Within scalar-relativistic r²SCAN, a free pair of neutral beryllium and zirconium atoms (most stable electronic state found) is found to have an energy separation of the two lowest-lying electronic configurations found at an internuclear distance of 2 Å of 0.39 eV and an energy separation of the two lowest-lying electronic configurations found at an internuclear distance of 2.2 Å of 0.03 eV. Within r²SCAN, a Zn atom (neighbours O at 1.90, 1.92 and 2.11 Å; nearest metal Zn at 2.74 Å; 1.64 Å from the defect) with the most spin in its sphere at an O vacancy (charge +1; the missing O was bonded to 1 Ga and 3 Zn; nearest metals Zn at 1.6 Å, Zn at 1.9 Å, Zn at 2.2 Å, Ga at 3.2 Å and Zn at 3.2 Å) in amorphous gallium-zinc oxide (1:2 Ga:Zn) (remark: a learned potential made the glass; this form is never the stable one in HSE06) is found to have a s-orbital spin population in the atom's PAW sphere of 0.052 electrons, a spin-up minus spin-down p occupancy of the atom's PAW sphere of 0.051 electrons and a l = 2 spin population in the atom's PAW augmentation sphere of 0.009 electrons. Within r²SCAN+rVV10//rev-vdW-DF2, the step from cyclo[C(CHCH)CHCHCHCH]* and O* (initial state) to cyclo[C(CHC)CHCHCHCH]* and OH* (final state) on the Mo(110) facet (remark: not checked against measurements) is found to have a reaction energy E_rxn, non-interacting separate adsorbates of 0.86 eV. An O atom (bonded to 1 In, 1 Ga and 2 Zn; 3.55 Å from the defect) at an O vacancy holding one H (charge +1; as H on metal; the missing O was bonded to 1 In, 1 Ga and 2 Zn; nearest metals Ga at 1.9 Å, Zn at 2.4 Å, Zn at 2.5 Å, In at 2.8 Å and Ga at 3.3 Å) in amorphous InGaZnO4 (cooled at 270 K/ps) was studied in HSE06 on r²SCAN geometries (remark: such values missed their lab check; a learned potential made the glass), where its ¹⁷O NMR quadrupolar coupling parameter C_Q equals -1.78 MHz. AlMe3 adsorbed on bare wurtzite ZnO(10-10) (molecularly adsorbed at 0.75 per nm²) was studied in r²SCAN+rVV10 (remark: at best metastable, as a reacted form is lower in r2SCAN+rVV10), where its Bader net charge on the adsorbed molecule or its fragments equals 0.26 e and its vacuum level shift upon adsorption equals 0.08 eV. Within LAK on r²SCAN geometries, bulk ZnO (P63mc) in which sulfur occupies 2.78% of the oxygen positions (impurity density 1.2×10²¹ cm⁻³) (periodic charge-neutral doping, pristine r2SCAN lattice constants, SOC not included) (remark: not checked against measurements) is found to have a dopant-induced energy shift of the lowest-lying state split from the valence-band edge of -0.239 eV, a Bloch spectral weight of the lowest level of the split VBM of 11 %, a change in energy with doping of the next-to-lowest level arising from valence band edge splitting of 0.087 eV and a weight of the second-lowest split VBM level in the spectral function of 83 %. Within ωB97M-V without VV10//ωB97X-D3(BJ), gaseous PhCN (name: benzonitrile) is found to have a μ of 4.67 D and a static electronic polarizability (αxx + αyy + αzz)/3 of 12.9 Å3. Within r²SCAN, C on Si's site next to P on Si's site in beta-Si3N4 [P63/m] (charge -1, C1 symmetry, local vibrational mode: the 2nd highest of 5, mainly a stretch of N-C, in a phonon gap) (remark: its lab check passed, but had no case like this) is found to have a Δω_harm (¹²C→¹³C at defect C) of -3.6 cm⁻¹ and an isotopic shift in harmonic frequency on replacing ¹⁴N with ¹⁵N at a site 1.53 Å from the defect's C of -7.8 cm⁻¹. Within HSE06 on r²SCAN geometries, a Zn atom (bonded to 4 O at 1.91 to 2.06 Å) (the higher in coupling of 2 such) in amorphous indium-zinc oxide (1:3 In:Zn) (melt-quench model no. 4, without defects) (remark: such values missed their lab check; a learned potential made the glass) is found to have a C_Q(⁶⁷Zn) of 18.6 MHz. the reaction Ru(PhEt)* + O* → Ru* + cyclo[C(CH2CH3)(O)CHCHCHCHCH]* on Ru(0001) (PhEt: ethylbenzene) was studied in rev-vdW-DF2 (remark: this method missed its lab check; only an estimate, as no saddle converged), where its E_act vs. separately adsorbed reactants equals 2.02 eV. gaseous GeF4(NMe3)⁻ (doublet, anion of: tetrafluoro(trimethylamine)germanium) was studied in ωB97X-D3(BJ), where its zero-point energy EZP equals 3.544 eV. the product complex of the gas-phase silylation MoO2(acac)2 + SiH4 → MoO2(SiH3)(acac) + Hacac (singlet; Hacac: acetylacetone (enol), acac: acetylacetonate) was studied in r²SCAN-D4//ωB97X-D3(BJ) (remark: not checked against measurements), where its ΔH_298 with respect to the isolated reactants equals 59.1 kJ mol⁻¹. gaseous TiF(OH)2 (name: fluorodihydroxotitanium) was studied in r²SCAN-D4//ωB97X-D3(BJ) (remark: not checked against measurements), where its ionisation energy (vertical) equals 7.99 eV, its adiabatic ionization energy equals 7.69 eV, its VEA equals 0.09 eV, its adiabatic electron affinity EA_ad equals 0.35 eV and its E(neutral) − E(anion) at the anion's equilibrium geometry equals 0.86 eV. An O atom (bonded to 3 In; 3.43 Å from the defect) at interstitial H (charge -1; as a hydroxyl; nearest metals In at 2.5 Å, In at 2.6 Å, In at 2.7 Å, Zn at 2.8 Å and In at 2.8 Å) in amorphous multicomponent oxide with In, Ga and Zn cations in a mole ratio of 3:1:1 was studied in LAK on r²SCAN geometries (remark: such values missed their lab check; a learned potential made the glass; metals trap two of the electrons, and in HSE06 such forms are almost never as stable as charge +1; includes a lasting rearrangement of the glass), where its ¹⁷O NMR quadrupolar coupling parameter C_Q equals 4.55 MHz. initially bare Al(111), after adsorbing 10.9 S per nm² (0.83 nm² cell) was studied in r²SCAN+rVV10 (remark: a rebuilt layer, which a real surface needn't reach), where its ⟨q_Bader⟩, added S, CN_Al = 3 equals -1.59 e and its r(S-Al), average bond length for added S atoms bonded to 3 Al equals 2.348 angstrom. atomic O adsorbed on fluorinated monoclinic HfO2(-111), with 18.3 F per nm² (0.76 adsorbates per nm²) was studied in rev-vdW-DF2//r²SCAN+rVV10 (remark: not checked against measurements; the surface is metastable, as it has a lower form; a bond of the surface opens), where its binding energy to the surface (negative if bound) equals -2.04 eV and its adsorption energy with respect to 1/2 O2(g) equals 1.04 eV. Within r²SCAN-D4//ωB97X-D3(BJ), the gas-phase dissociative ionization e⁻ + SnOBr → SnBr + O⁺ + 2 e⁻ (remark: not checked against measurements) is found to have a thermodynamic threshold (T = 0 K) of 17.25 eV. Within RPBE on r²SCAN+rVV10 geometries, a (001)-oriented tetragonal PbZr0.5Ti0.5O3 film (P4mm) sandwiched between shorted oxygen-terminated RuO2(101) electrodes (11 cation planes thick, ending in PbO, ordered alloy, rutile RuO2 strained to fit the film, single domain) (remark: the same calculation in r2SCAN+rVV10 missed its lab check; the electrode is strained by up to 5.5%; an interface reacted; includes any change in the interface's bonding) is found to have a change in the interfacial barrier EC − EF on ferroelectric switching (P away from minus toward the electrode) of 0.78 eV. Within PBE0-D3(BJ)//ωB97X-D3(BJ), the reactant complex of the gas-phase oxidative addition Rh(C2H4)Cp + HI → RhH(C2H4)CpI (S = 0) (remark: not checked against measurements) is found to have a ΔH_298 with respect to the isolated reactants of -77.5 kJ mol⁻¹. Within one-shot HSE06 on r²SCAN+rVV10 orbitals and geometries, a free-standing Hf0.5Zr0.5O2 slab (parent phase: polar orthorhombic Pca21, orientation: (010), cation layers: 6) (c-axis polarization, alternating hafnium and zirconium planes, H2O uptake of 4 per 27 Å² per side) (remark: this method missed its lab check; some molecules are loosely bound and turn easily; sensitive to the arrangement of H; the k-mesh can miss a band edge) is found to have an ionization energy (IE) from the bulk VBM to the mean vacuum level of the two faces of 8.52 eV. Within harmonic transition-state theory on r²SCAN+rVV10//rev-vdW-DF2, CHC(O)CHO(a) → CHC(O)CO(a) + H(a) on the Cu(111) facet (remark: the same calculation in rev-vdW-DF2 missed its lab check on barriers) is found to have a log₁₀ of the forward rate constant kf (s⁻¹) at 200 °C of 3.7, a log₁₀ of the forward rate constant kf (s⁻¹) at 300 °C of 5.4, a log₁₀ of the forward rate constant kf (s⁻¹) at 400 °C of 6.6 and a log10 of the backward rate constant in site⁻¹ s⁻¹ at 300 °C and unit coverages of 8.8. Tricarbonyl(trimethylenemethane)ruthenium adsorbed on a full inhibitor layer of aniline (bound by aniline + OH* → C6H6N* + H2O; 4.5 per nm²), less one molecule per cell, on OH-terminated amorphous Al2O3 (7.2 OH nm⁻²) (1.11 nm² supercell) was studied in optB88-vdW//r²SCAN+rVV10 (remark: not checked against measurements; one patch of a glass that a learned potential made; the slab has a lower form), where its E_ads of the molecule (negative = bound) equals -0.67 eV. Within r²SCAN ΔSCF on HSE06 geometries, a Si atom (bonded to 3 N at 1.83 to 1.91 Å; 0.0 Å from the defect's centre; 6.9 Å into the amorphous Si3N4 from the interface) at a Si dangling bond (backed by three N) (charge -1; 6.9 Å into the amorphous Si3N4 from the interface) in a stack of SiO2 on Si3N4 (remark: atoms' shifts narrowly missed their lab check; one small model of the interface; the frozen core made Si's shifts 12% too large in test molecules) is found to have a Si 2p binding energy shift relative to the average inside the defect-free amorphous Si3N4 of -2.50 eV. An O atom (neighbours Ga at 1.86 Å (which has 4 O), In at 2.10 Å (5 O), In at 2.11 Å (4 O); 3.51 Å from the defect) at an O vacancy (charge +1; the missing O was bonded to 1 In, 1 Ga and 2 Zn; nearest metals Zn at 1.8 Å, In at 2.0 Å, Zn at 2.3 Å, Ga at 2.5 Å and Zn at 3.2 Å) in amorphous multicomponent oxide with In, Ga and Zn cations in a mole ratio of 1:1:2 was studied in HSE06 on r²SCAN geometries (remark: not checked against measurements; a learned potential made the glass; it may ionize in a larger cell; this form is never the stable one in HSE06), where its one-third of the trace of the ¹⁷O hyperfine tensor equals -74.9 MHz, its oxygen-17 principal hyperfine parameter A of smallest magnitude equals -65.6 MHz, its intermediate-magnitude principal value of the ¹⁷O hyperfine tensor equals -65.9 MHz and its principal ¹⁷O hyperfine coupling constant of largest magnitude equals -93.3 MHz.